First-principles data

vdW-DF-cx run on Ga2AlAs2Sb [I-4m2], (100) surface, 8.4 Å film (remark: doubtful: it includes the strain energy of another functional's geometry) finished: γ_surf = 0.7 J m-2
LDA run on Cs4PBr [R-3m], neutral Cs vacancy (next to 1 Br, 6 Cs and 3 P), 24-atom cell, from the pure elements (remark: doubtful: it includes the strain energy of another functional's geometry) finished: formation energy E_f = 1.4 eV
LDA run on IrCoNiSi6 [P3m1], (11-20) surface, 5.8 Å film finished: electronic density of states near the Fermi level (within about 0.2 eV) = 0.433 states/eV per atom
PBEsol run on orthorhombic RhGe (100), d_slab = 11.3 Å finished: vacuum work function = 4.6 eV
LDA run on TiTa3NbC5 (010) [Imm2, no. 44], d_slab = 8.9 Å finished: vacuum work function = 3.8 eV
PBEsol run on RbO3Br (11-20) [R3m, no. 160], d_slab = 9.2 Å finished: E_vac − E_CBM = 2.5 eV
PBE+D3 run on Cd2Zn3S3Te2 (11-20) [R3m, no. 160], d_slab = 8.2 Å finished: E_vac − E_CBM = 3.7 eV
r2SCAN run on hexagonal GdCl3 finished: net spin moment = 1.8 μB per atom [experiment: saturation moment per atom 1.75 μB]
PBE run on Ca2PbF6 (10-10) [P-3m1, no. 164], d_slab = 10.4 Å finished: E_vac − E_CBM = 2.1 eV
PET-OMat-S (machine-learned potential) run on VBC (11-20) [P-6m2, no. 187], d_slab = 6.9 Å finished: γ_surf = 1.9 J m-2
rSCAN run on Mo2WFe3Ge2 [Pmm2] (remark: doubtful: it includes the strain energy of another functional's geometry) finished: enthalpy of formation = 0.1 eV per atom
Tersoff (force field) run on B4 ZnO (10-10), d_slab = 14.0 Å finished: γ_surf = 0.6 J m-2
PBEsol run on Ni2InSb [Pmn21], (100) surface, 5.8 Å film finished: γ_surf = 1.3 J m-2
LAK run on TiO2 (10-11) [P6_222, no. 180], d_slab = 7.8 Å finished: ionization potential = 8.3 eV [experiment: TiO2 (phase not stated): ionisation energy 7.3 eV]
LDA run on hcp Fe [P63/mmc], (0001) surface, 5.8 Å film (remark: doubtful) finished: γ_surf = 3.6 J m-2 [experiment: Fe (bcc, Im-3m): mean surface energy 2.1 J/m²]
PBEsol run on KLaTi2O6 [Amm2, no. 38], neutral Ti vacancy defect (v(Ti)), simulation box of 40 atoms finished: average outward displacement of the defect's nearest neighbors = 0.112 Å, maximum host-atom displacement = 0.292 Å